[r2SCAN with HSE06 band edges] orthorhombic BiMg₂O₆P (Pnma, #62), Mg-on-Bi antisite: zero phonon line (electron capture at charge 0) = 3.57 eV, relaxation energy (electron capture at charge 0) = 1.11 eV, mean phonon energy (electron capture at charge 0) = 59 meV, lower bound on the Huang Rhys factor (electron capture at charge 0) = 18.7, classical barrier to nonradiative capture (electron capture at charge 0) = 1.36 eV, emission peak if radiative (electron capture at charge 0) = 2.46 eV